Computed values

TlIn₂I₃ (space group No. 164) was studied in HSE, where its calculated minimum direct band gap equals 1.71 eV.